DFT results

Sr6Mg7H26 in C2/m by r2SCAN meta-GGA → mean Bader atomic volume of strontium 18.7 Å³, mean Bader atomic volume of magnesium 5.7 Å³, mean Bader atomic volume of hydrogen 11.9 Å³
CdHfSiO5 in C2/c, #15 by r2SCAN meta-GGA → mean Bader atomic volume of cadmium 15.6 Å³, mean Bader atomic volume of hafnium 9.8 Å³, mean Bader atomic volume of silicon 2.8 Å³, mean Bader atomic volume of oxygen 14.6 Å³